DFT results

crystal	symmetry	functional	remark	alloy formation enthalpy from the P2/m parent compounds Pb₂HgSnTe₄ and Pb₂HgSnSe₄ [meV/atom]
Pb₂HgSnTe₂Se₂	P2/m	r²SCAN	doubtful: the cell and its end members may not have kept one structure	4.238
Pb₂HgSnTeSe₃	Pm	PBEsol	doubtful: the cell and its end members may not have kept one structure	0.680